DFT results

compound  space group  case  theory  remark  result  measured
V<sub>4</sub>PdS<sub>8</sub>  I-4m2, no. 119  neutral vacancy on the S sublattice (3-fold site), periodic cell with 26 atoms  DFT-r2SCAN  doubtful: the cell, or its vacuum, may be too small for this result  average nearest-neighbor outward relaxation at the defect site 0.582 Å; maximum host-atom displacement Δr<sub>max</sub> 0.699 Å  -
Mg2Y3Ag  P4/mmm  -  BEEF-vdW  doubtful: it includes the strain energy of another functional's geometry  E<sub>form</sub> -0.17 eV/atom  -
anti-CdI2-type Ti2O  P-3m1  Au substituting for Ti, 25% Au  PBEsol+DMFT  -  largest paramagnetic-state d-shell local moment at long times 0.288 μ_B; largest instantaneous d-shell magnetic moment 1.660 μ_B  -
ScAgTe2  R3m  -  DFT (LDA)  doubtful: it includes the strain energy of another functional's geometry  E<sub>form</sub> -0.77 eV/atom  -
Ir<sub>4</sub>Ni<sub>5</sub>(110) surface  I4/mmm, no. 139  d<sub>slab</sub> = 11.0 Å  r2SCAN-L  doubtful: it includes the strain energy of another functional's geometry  specific surface energy 2.48 J m⁻²  -
ZrPd<sub>14</sub>Au  P4/mmm, no. 123  neutral Au on the Pd site (site 5 of 5), periodic cell with 32 atoms  DFT-r2SCAN  -  average nearest-neighbor outward relaxation at the defect site 0.017 Å; maximum host-atom displacement Δr<sub>max</sub> 0.062 Å  -
YScAlN<sub>3</sub>  Cm, no. 8  -  DFT-PBEsol  -  θ<sub>D</sub>^el 690.6 K  -
MoCo<sub>2</sub>Cu  I4/mmm, no. 139  -  DFT-PBEsol  doubtful: it relaxed to a cell whose proportions differ from the given one's by over 8%  incompressibility 263 GPa  -
TiTaWMo  F-43m, no. 216  neutral Mo on the W site, 32-atom supercell, elemental reference states  DFT-PBEsol  -  formation enthalpy -0.23 eV  -
Mo<sub>2</sub>Ir<sub>3</sub>Co<sub>3</sub>  P-6m2, no. 187  Re incorporated on the Mo sublattice (site 1 of 2), 1-in-6 replacement  DFT-PBEsol  -  density of states within about 0.4 eV of the Fermi energy 0.830 states/eV per atom; spin polarization near the Fermi level 3.86 %; total magnetization of the cell 4.556 μ_B; maximum spin magnetic moment on a single atom 0.597 μ_B  -
1T-hafnium(IV) telluride  -  Zn incorporated on the Hf sublattice, 1-in-9 replacement  r2SCAN+rVV10  -  density of states within about 0.4 eV of the Fermi energy 0.284 states/eV per atom  -
W<sub>3</sub>Ni<sub>2</sub>N  P4<sub>1</sub>32, no. 213  neutral vacancy on the W sublattice, periodic cell with 24 atoms  DFT-r2SCAN  -  maximum host-atom displacement Δr<sub>max</sub> 0.091 Å  -
K<sub>2</sub>CdSnS<sub>4</sub>(001) surface  I-42m, no. 121  d<sub>slab</sub> = 10.1 Å  TASK  -  calculated band gap E<sub>g</sub> 1.00 eV  bulk K2CdSnS4 (monoclinic): band gap 2.2 eV
diiridium trisulfide (Ir<sub>2</sub>S<sub>3</sub>)  Pbcn, no. 60  (010) slab, d<sub>slab</sub> = 12.0 Å  DFT-PBEsol  -  specific surface energy 1.51 J m⁻²  -
ZrNi<sub>2</sub>Si<sub>2</sub>  I4/mmm, no. 139  Cr incorporated on the Zr sublattice, 1-in-5 replacement  DFT-r2SCAN  -  density of states within about 0.4 eV of the Fermi energy 0.557 states/eV per atom; spin polarization near the Fermi level 3.25 %; total magnetization of the cell 2.379 μ_B; maximum spin magnetic moment on a single atom 3.623 μ_B  -
RbGaP  C2/m, no. 12  -  DFT-PBEsol  -  m<sub>e</sub>* 0.22 mₑ  -
Cd7Se3Te4  R3m  -  DFT (LDA)  -  calculated gap between the highest occupied and lowest unoccupied levels 0.000 eV  -
In<sub>2</sub>F<sub>3</sub>(010) surface  C2/m, no. 12  d<sub>slab</sub> = 8.6 Å  PET-MAD-S 1.6 (machine-learned potential)  -  specific surface energy 0.32 J m⁻²  -
Pd<sub>3</sub>Au(100) surface  I4/mmm, no. 139  d<sub>slab</sub> = 9.8 Å  r2SCAN+SOC  -  workfunction 5.16 eV  -
MgIrZn2  I4/mmm  -  DFT (LDA)  -  density of states within about 0.2 eV of the Fermi energy 0.349 states/eV per atom; Fermi-surface average of v<sub>F</sub> 7.101 10⁵ m/s  -
K3NiO2  P42/mnm  (100) surface, 9.0 Å film  r2SCAN+rVV10  -  CBM depth below vacuum 1.69 eV  -
Ru<sub>2</sub>CoAl<sub>3</sub>  P4/nmm, no. 129  neutral Al on the Ru site (site 2 of 2), 24-atom supercell, elemental reference states  PET-OMat-S (machine-learned potential)  -  formation enthalpy 0.27 eV  -
ZrTiTe4  P2/m  -  MS-B86bl  doubtful  density of states within about 0.4 eV of the Fermi energy 0.374 states/eV per atom  -
orthorhombic palladium monosilicide(110) surface  -  d<sub>slab</sub> = 5.8 Å  DFT-HSE06  -  workfunction 4.78 eV  -